DFT results

Calculations on gaseous RuCl2(CO)4 (name: tetracarbonyldichlororuthenium) with ωB97X-D3(BJ) yield a Ru-Cl distance (center to ligand) of 2.380 Å, a shortest Ru-C distance (center to ligand) of 1.918 Å, a longest Ru-C distance (center to ligand) of 1.980 Å, a smallest C-Ru-C angle of 94 degrees, a largest C-Ru-C angle of 167 degrees and a smallest C-Ru-Cl angle of 85 degrees.
With ωB97X-D3(BJ), we obtain for the reactant complex (RC) of the silylation RuCl2(CO)3(g) + SiH4(g) → Ru(SiH3)Cl(CO)3(g) + HCl(g) (singlet state) a Ru-Cl distance (bond that the reaction breaks) of 2.37 Å, a Ru-Cl Mayer bond order (bond that the reaction breaks) of 0.88, a H-Si distance (bond that the reaction breaks) of 1.57 Å, a H-Si Mayer bond order (bond that the reaction breaks) of 0.56, a Ru-Si distance (bond that the reaction forms) of 2.83 Å and a Ru-Si Mayer bond order (bond that the reaction forms) of 0.26.
With ωB97X-D3(BJ), we obtain for gaseous RuCl2⁺ (quartet, cation of: ruthenium dichloride) a Ru-Cl distance (center to ligand) of 2.107 Å and a Cl-Ru-Cl angle of 109 degrees.
With ωB97X-D3(BJ), we obtain for the product complex of the gas-phase ligand exchange RuCl4 + AlH3 → RuHCl3 + AlH2Cl (singlet) a Ru-Cl distance (bond that the reaction breaks) of 4.17 Å, a Ru-Cl Mayer bond order (bond that the reaction breaks) of 0.00, a Al-H distance (bond that the reaction breaks) of 3.29 Å, a Al-H Mayer bond order (bond that the reaction breaks) of 0.00, a Ru-H distance (bond that the reaction forms) of 1.52 Å and a Ru-H Mayer bond order (bond that the reaction forms) of 0.83.